{"formula": "the aqueous cleavage of the Si-N bond of Si(NH2)2F-NHSiH3 (a cluster model of silicon nitride) by H3PO4", "case": "1 further explicit water, etchant at 1 mol/L, associative path", "xc": "LC-ωPBE-D3(BJ)/SMD//B3LYP-D4", "remark": "this method missed its lab check; probably overstates the barrier, as another protonated group would leave first; ωB97M-V's Si-N barriers are far below those from measured etch rates", "activation free energy at 25 °C (largest rise from the reactants or any earlier minimum) [kJ mol⁻¹]": 33.1, "log10 of the reaction rate per bond in 1/s from the Eyring equation at 25 °C with 1 M etchant": 7.0}
{"formula": "aqueous cleavage of the Si-N bond of SiF3-N(SiH3)2 (a cluster model of silicon nitride) by water (helped by NH4⁺)", "case": "3 further explicit waters, etchant at 1 mol/L, associative path", "xc": "ωB97M-V/SMD//B3LYP-D4", "remark": "this method missed its lab check; ωB97M-V's Si-N barriers are far below those from measured etch rates", "activation free energy at 25 °C (largest rise from the reactants or any earlier minimum) [kJ mol⁻¹]": 39.9, "log10 of the reaction rate per bond in 1/s from the Eyring equation at 25 °C with 1 M etchant": 5.8, "log10 k_Eyring (second order, per bond, k in L mol⁻¹ s⁻¹, dilute limit, 25 °C)": 5.8}
{"formula": "aqueous cleavage of the Si-O bond of Si(OSi(OH)3)(OH)2-OSi(OH)3 (a cluster model of SiO2) by F⁻", "case": "3 further explicit waters, etchant at 1 mol/L, associative path", "xc": "ωB97M-V/SMD//B3LYP-D4", "remark": "this method missed its lab check", "activation free energy at 25 °C (largest rise from the reactants or any earlier minimum) [kJ mol⁻¹]": 52.7, "log10 of the reaction rate per bond in 1/s from the Eyring equation at 25 °C with 1 M etchant": 3.6, "log10 k_Eyring (second order, per bond, k in L mol⁻¹ s⁻¹, dilute limit, 25 °C)": 5.4}
{"formula": "HF-mediated Si–O bond hydrolysis in Si(OH)F2–OSiH3 (SiO2 cluster model) in water", "case": "3 further explicit waters, etchant at 1 mol/L, an alternative to the lowest path found, associative path", "xc": "ωB97M-V/SMD//B3LYP-D4", "remark": "this method missed its lab check", "activation free energy at 25 °C (largest rise from the reactants or any earlier minimum) [kJ mol⁻¹]": 53.1}
{"formula": "reaction of the silicon oxynitride model cluster Si(NH2)3-OSiH3 with aqueous HF2⁻ to break the Si–O bond", "case": "3 further explicit waters, etchant at 1 mol/L, associative path", "xc": "r²SCAN-D4/SMD//B3LYP-D4", "remark": "this method missed its lab check; probably overstates the barrier, as another protonated group would leave first", "activation free energy at 25 °C (largest rise from the reactants or any earlier minimum) [kJ mol⁻¹]": 81.5, "log10 of the reaction rate per bond in 1/s from the Eyring equation at 25 °C with 1 M etchant": -1.5}
{"formula": "neutral Si–N hydrolysis of Si(NH2)2F-NHSiH3 (Si3N4 cluster model) in water", "case": "3 further explicit waters, in pure water, an alternative to the lowest path found, associative path", "xc": "ωB97M-V/SMD//B3LYP-D4", "remark": "this method missed its lab check; the vibrations don't confirm a saddle; ωB97M-V's Si-N barriers are far below those from measured etch rates", "activation free energy at 25 °C (largest rise from the reactants or any earlier minimum) [kJ mol⁻¹]": 64.3}
{"formula": "the aqueous cleavage of the Si-F bond of Si(SiH3)3-F (a cluster model of silicon after a halogen's etch) by acid hydrolysis with H3O⁺", "case": "no further explicit waters, etchant at 1 mol/L, direct path with no adduct", "xc": "LC-ωPBE-D3(BJ)/SMD//B3LYP-D4", "remark": "this method missed its lab check; with so few waters the separated reactants lie too high, so the etchant seems too reactive", "activation free energy at 25 °C (largest rise from the reactants or any earlier minimum) [kJ mol⁻¹]": 188.3, "log10 of the reaction rate per bond in 1/s from the Eyring equation at 25 °C with 1 M etchant": -20.2}
{"formula": "OH⁻-mediated Ge–Si bond scission in the SiGe model cluster Ge(GeH3)(SiH3)(OH)-SiH3 in water", "case": "3 further explicit waters, etchant at 1 mol/L, associative path", "xc": "LC-ωPBE-D3(BJ)/SMD//B3LYP-D4", "remark": "this method missed its lab check; ωB97M-V's barriers for Ge and SiGe are far above those from measured etch rates", "activation free energy at 25 °C (largest rise from the reactants or any earlier minimum) [kJ mol⁻¹]": 99.7, "log10 of the reaction rate per bond in 1/s from the Eyring equation at 25 °C with 1 M etchant": -4.7}
{"formula": "breaking of the Si-N bond by HF2⁻(aq) in SiN_x modeled as the cluster Si(NHSiH3)(NH2)2-NH2", "case": "3 further explicit waters, etchant at 1 mol/L, associative path", "xc": "LC-ωPBE-D3(BJ)/SMD//B3LYP-D4", "remark": "this method missed its lab check; ωB97M-V's Si-N barriers are far below those from measured etch rates", "activation free energy at 25 °C (largest rise from the reactants or any earlier minimum) [kJ mol⁻¹]": 30.3, "log10 of the reaction rate per bond in 1/s from the Eyring equation at 25 °C with 1 M etchant": 7.5}
{"formula": "reaction of the F⁻ anion with Si(GeH3)F2–GeH3 (model compound for SiGe) that cleaves the Si–Ge linkage in water", "case": "3 further explicit waters, etchant at 1 mol/L, an alternative to the lowest path found, associative path", "xc": "LC-ωPBE-D3(BJ)/SMD//B3LYP-D4", "remark": "this method missed its lab check; rough, as a constrained structure stands in for a saddle; ωB97M-V's barriers for Ge and SiGe are far above those from measured etch rates", "activation free energy at 25 °C (largest rise from the reactants or any earlier minimum) [kJ mol⁻¹]": 61.1}
{"formula": "aqueous cleavage of the Zn-O bond of Zn(OH)(H2O)2-OZn(OH)(H2O)2 (a cluster model of an oxide of In, Ga, Zn or Sn, such as IGZO or ITO) by HF with H3O⁺", "case": "3 further explicit waters, etchant at 1 mol/L, its parts already together, a path on which the metal first binds the new group", "xc": "ωB97M-V/C-PCM//B3LYP-D4", "remark": "this method missed its lab check; the metal has fewer neighbors than in many solids, so may react far more easily than its film; the metal may hold too few waters; ωB97M-V's barriers on metals are below measured ones; forms with a further bridge, which can be much lower, were left out", "activation free energy at 25 °C (largest rise from the reactants or any earlier minimum) [kJ mol⁻¹]": 19.4, "log10 of the Eyring rate constant per bond (s⁻¹) at 25 °C and 1 M preassociated etchant": 9.4}
{"formula": "the aqueous cleavage of the Si-C bond of Si(OSiH3)3-CH3 (a cluster model of a low-k organosilicate) by F⁻ with NH4⁺", "case": "3 further explicit waters, etchant at 1 mol/L, its parts already together, an alternative to the lowest path found, associative path", "xc": "LC-ωPBE-D3(BJ)/SMD//B3LYP-D4", "remark": "this method missed its lab check", "activation free energy at 25 °C (largest rise from the reactants or any earlier minimum) [kJ mol⁻¹]": 187.5}
{"formula": "aqueous cleavage of the Ge-S bond of Ge(OH)3-SGeH3 (a cluster model of sulfur-passivated germanium) by H2O2 (keeping its O-O bond)", "case": "3 further explicit waters, etchant at 1 mol/L, an alternative to the lowest path found, associative path", "xc": "LC-ωPBE-D3(BJ)/SMD//B3LYP-D4", "remark": "this method missed its lab check", "activation free energy at 25 °C (largest rise from the reactants or any earlier minimum) [kJ mol⁻¹]": 110.7}
{"formula": "Si–N bond rupture upon HF attack on the silicon nitride model compound Si(NH2)2F-NHSiH3 in aqueous media", "case": "3 further explicit waters, etchant at 1 mol/L, an alternative to the lowest path found, associative path", "xc": "DLPNO-CCSD(T)/CBS//B3LYP-D4 plus ωB97M-V/SMD solvation", "remark": "this method missed its lab check; ωB97M-V's Si-N barriers are far below those from measured etch rates", "activation free energy at 25 °C (largest rise from the reactants or any earlier minimum) [kJ mol⁻¹]": 83.9}
{"formula": "aqueous cleavage of the Hf-O bond of Hf(OH)3-OAl(OH)2(H2O) (a cluster model of doped or mixed HfO2) by H3PO4", "case": "3 further explicit waters, etchant at 1 mol/L, a path on which the metal first binds the new group", "xc": "PBE0-D3(BJ)/SMD//B3LYP-D4", "remark": "this method missed its lab check; the metal has fewer neighbors than in many solids, so may react far more easily than its film; the metal may hold too few waters; ωB97M-V's barriers on metals are below measured ones; forms with a further bridge, which can be much lower, were left out", "activation free energy at 25 °C (largest rise from the reactants or any earlier minimum) [kJ mol⁻¹]": 52.1, "log10 of the reaction rate per bond in 1/s from the Eyring equation at 25 °C with 1 M etchant": 3.7}
{"formula": "aqueous cleavage of the Zn-O bond of Zn(OH)(H2O)2-OSn(OH)3 (a cluster model of an oxide of In, Ga, Zn or Sn, such as IGZO or ITO) by F⁻", "case": "3 further explicit waters, etchant at 1 mol/L, a path on which the metal first binds the new group", "xc": "LC-ωPBE-D3(BJ)/SMD//B3LYP-D4", "remark": "this method missed its lab check; the metal has fewer neighbors than in many solids, so may react far more easily than its film; the metal may hold too few waters; ωB97M-V's barriers on metals are below measured ones; forms with a further bridge, which can be much lower, were left out", "activation free energy at 25 °C (largest rise from the reactants or any earlier minimum) [kJ mol⁻¹]": 37.6, "log10 of the reaction rate per bond in 1/s from the Eyring equation at 25 °C with 1 M etchant": 6.2}
{"formula": "the aqueous cleavage of the B-N bond of B(OH)2-NHB(NH2)2 (a cluster model of boron nitride) by H3PO4", "case": "3 further explicit waters, etchant at 1 mol/L, associative path", "xc": "LC-ωPBE-D3(BJ)/SMD//B3LYP-D4", "remark": "this method missed its lab check", "activation free energy at 25 °C (largest rise from the reactants or any earlier minimum) [kJ mol⁻¹]": 39.9, "log10 of the reaction rate per bond in 1/s from the Eyring equation at 25 °C with 1 M etchant": 5.8}
{"formula": "neutral Si–N hydrolysis of Si(OH)3-NHSi(OH)3 (Si3N4 cluster model) in water", "case": "3 further explicit waters, in pure water, an alternative to the lowest path found, associative path", "xc": "PBE0-D3(BJ)/SMD//B3LYP-D4", "remark": "this method missed its lab check; ωB97M-V's Si-N barriers are far below those from measured etch rates", "activation free energy at 25 °C (largest rise from the reactants or any earlier minimum) [kJ mol⁻¹]": 66.3}
{"formula": "aqueous cleavage of the Zn-O bond of Zn(OH)(H2O)2-OZn(OH)(H2O)2 (a cluster model of an oxide of In, Ga, Zn or Sn, such as IGZO or ITO) by HO2⁻ (keeping its O-O bond)", "case": "3 further explicit waters, etchant at 1 mol/L, a path on which the metal first binds the new group", "xc": "LC-ωPBE-D3(BJ)/SMD//B3LYP-D4", "remark": "this method missed its lab check; the metal has fewer neighbors than in many solids, so may react far more easily than its film; the metal may hold too few waters; ωB97M-V's barriers on metals are below measured ones; forms with a further bridge, which can be much lower, were left out", "activation free energy at 25 °C (largest rise from the reactants or any earlier minimum) [kJ mol⁻¹]": 24.3, "log10 of the reaction rate per bond in 1/s from the Eyring equation at 25 °C with 1 M etchant": 8.5}
{"formula": "Si–Si bond cleavage in the SiGe cluster model SiH(GeH3)2-SiH3 by F⁻ in aqueous solution", "case": "3 further explicit waters, etchant at 1 mol/L, associative path", "xc": "ωB97M-V/SMD//B3LYP-D4", "remark": "this method missed its lab check", "activation free energy at 25 °C (largest rise from the reactants or any earlier minimum) [kJ mol⁻¹]": 111.6, "log10 of the reaction rate per bond in 1/s from the Eyring equation at 25 °C with 1 M etchant": -6.8, "log10 k_Eyring (second order, per bond, k in L mol⁻¹ s⁻¹, dilute limit, 25 °C)": -6.8}
{"formula": "the aqueous cleavage of the Si-P bond of SiH2(OH)-PH2 (a cluster model of phosphorus-doped silicon) by water", "case": "3 further explicit waters, in pure water, an alternative to the lowest path found, direct path with no adduct", "xc": "ωB97M-V/SMD//B3LYP-D4", "remark": "this method missed its lab check; rough, as a constrained structure stands in for a saddle", "activation free energy at 25 °C (largest rise from the reactants or any earlier minimum) [kJ mol⁻¹]": 116.6}
{"formula": "acid-mediated (H3O⁺) hydrolytic scission of the Si–O bond in aqueous Si(OH)3-OGa(OH)2(H2O) (a molecular model of gallium silicate)", "case": "3 further explicit waters, etchant at 1 mol/L, associative path", "xc": "ωB97M-V/SMD//B3LYP-D4", "remark": "this method missed its lab check; the metal has fewer neighbors than in many solids, so may react far more easily than its film; the metal may hold too few waters; forms with a further bridge, which can be much lower, were left out", "activation free energy at 25 °C (largest rise from the reactants or any earlier minimum) [kJ mol⁻¹]": 62.0, "log10 of the reaction rate per bond in 1/s from the Eyring equation at 25 °C with 1 M etchant": 1.9}
{"formula": "the aqueous oxidation of the Si-Ge bond of Si(GeH3)2(OH)-GeH3 (a cluster model of SiGe) by H2O2", "case": "3 further explicit waters, etchant at 1 mol/L, an alternative to the lowest path found, multistep oxidation", "xc": "ωB97M-V/C-PCM//B3LYP-D4", "remark": "this method missed its lab check; ωB97M-V's barriers for Ge and SiGe are far above those from measured etch rates", "activation free energy at 25 °C (largest rise from the reactants or any earlier minimum) [kJ mol⁻¹]": 101.3}
{"formula": "aqueous scission of the aluminum–nitrogen bond in Al(OH)2(H2O)-NHAl(OH)2(H2O) (a molecular model for AlN) by HF in the presence of H3O⁺", "case": "3 further explicit waters, etchant at 1 mol/L, its parts already together, a path on which the metal first binds the new group", "xc": "PBE0-D3(BJ)/SMD//B3LYP-D4", "remark": "this method missed its lab check; the metal has fewer neighbors than in many solids, so may react far more easily than its film; the metal may hold too few waters; ωB97M-V's barriers on metals are below measured ones; forms with a further bridge, which can be much lower, were left out", "activation free energy at 25 °C (largest rise from the reactants or any earlier minimum) [kJ mol⁻¹]": 73.6, "log10 of the Eyring rate constant per bond (s⁻¹) at 25 °C and 1 M preassociated etchant": -0.1}
{"formula": "reaction of the F⁻ anion with NbO(OH)2–ONbO(OH)2 (model compound for Nb2O5) that cleaves the Nb–O linkage in water", "case": "3 further explicit waters, etchant at 1 mol/L, an alternative to the lowest path found, a path on which the metal first binds the new group", "xc": "PBE0-D3(BJ)/SMD//B3LYP-D4", "remark": "this method missed its lab check; the metal has fewer neighbors than in many solids, so may react far more easily than its film; the metal may hold too few waters; ωB97M-V's barriers on metals are below measured ones; forms with a further bridge, which can be much lower, were left out", "activation free energy at 25 °C (largest rise from the reactants or any earlier minimum) [kJ mol⁻¹]": 47.0}
{"formula": "the aqueous cleavage of the Si-F bond of SiF3-F by H3PO4", "case": "3 further explicit waters, etchant at 1 mol/L, an alternative to the lowest path found, associative path", "xc": "PBE0-D3(BJ)/SMD//B3LYP-D4", "remark": "this method missed its lab check", "activation free energy at 25 °C (largest rise from the reactants or any earlier minimum) [kJ mol⁻¹]": 55.5}
{"formula": "Zr–O bond-breaking reaction with two HF in aqueous etching of ZrO2, modeled by the Zr(OH)3-OZr(OH)3 cluster", "case": "3 further explicit waters, etchant at 1 mol/L, its parts already together, a path on which the metal first binds the new group", "xc": "PBE0-D3(BJ)/SMD//B3LYP-D4", "remark": "this method missed its lab check; the metal has fewer neighbors than in many solids, so may react far more easily than its film; the metal may hold too few waters; ωB97M-V's barriers on metals are below measured ones; forms with a further bridge, which can be much lower, were left out", "activation free energy at 25 °C (largest rise from the reactants or any earlier minimum) [kJ mol⁻¹]": 48.1, "log10 of the Eyring rate constant per bond (s⁻¹) at 25 °C and 1 M preassociated etchant": 4.4}
{"formula": "aqueous scission of the silicon–oxygen bond in SiF3-OSi(OH)F2 (a molecular model for SiO2) by HF in the presence of H3O⁺", "case": "3 further explicit waters, etchant at 1 mol/L, its parts already together, associative path", "xc": "ωB97M-V/C-PCM//B3LYP-D4", "remark": "this method missed its lab check", "activation free energy at 25 °C (largest rise from the reactants or any earlier minimum) [kJ mol⁻¹]": 57.7, "log10 of the Eyring rate constant per bond (s⁻¹) at 25 °C and 1 M preassociated etchant": 2.7}
{"formula": "hydrolytic scission of the Si–N linkage of Si(NHSiH3)2F-NHSiH3, a molecular model of silicon nitride, facilitated by F⁻ in aqueous medium", "case": "3 further explicit waters, etchant at 1 mol/L, associative path", "xc": "r²SCAN-D4/SMD//B3LYP-D4", "remark": "this method missed its lab check; ωB97M-V's Si-N barriers are far below those from measured etch rates", "activation free energy at 25 °C (largest rise from the reactants or any earlier minimum) [kJ mol⁻¹]": 56.8, "log10 of the reaction rate per bond in 1/s from the Eyring equation at 25 °C with 1 M etchant": 2.8}
{"formula": "breaking of the Ga–N bond in the GaN model compound Ga(OH)2(H2O)-NHGa(OH)2(H2O) by the HO2⁻ ion (its O–O bond remaining unbroken) under aqueous conditions", "case": "3 further explicit waters, etchant at 1 mol/L, a path on which the metal first binds the new group", "xc": "PBE0-D3(BJ)/SMD//B3LYP-D4", "remark": "this method missed its lab check; the metal has fewer neighbors than in many solids, so may react far more easily than its film; the metal may hold too few waters; ωB97M-V's barriers on metals are below measured ones; forms with a further bridge, which can be much lower, were left out", "activation free energy at 25 °C (largest rise from the reactants or any earlier minimum) [kJ mol⁻¹]": 77.5, "log10 of the reaction rate per bond in 1/s from the Eyring equation at 25 °C with 1 M etchant": -0.8}
{"formula": "Si(OH)2F-OSi(OH)3 + NH2OH(aq) (Si–O cleavage, attack via the etchant's O, SiO2 cluster model)", "case": "3 further explicit waters, etchant at 1 mol/L, associative path", "xc": "PBE0-D3(BJ)/SMD//B3LYP-D4", "remark": "this method missed its lab check", "activation free energy at 25 °C (largest rise from the reactants or any earlier minimum) [kJ mol⁻¹]": 79.4, "log10 of the reaction rate per bond in 1/s from the Eyring equation at 25 °C with 1 M etchant": -1.1}
{"formula": "Si–O bond cleavage by H2O in the PSG cluster model Si(OH)3-OPO(OH)2 in aqueous solution", "case": "3 further explicit waters, in pure water, associative path", "xc": "LC-ωPBE-D3(BJ)/SMD//B3LYP-D4", "remark": "this method missed its lab check", "activation free energy at 25 °C (largest rise from the reactants or any earlier minimum) [kJ mol⁻¹]": 44.4, "log₁₀(k_TST/s⁻¹) per bond (pure H₂O, 25 °C)": 5.0}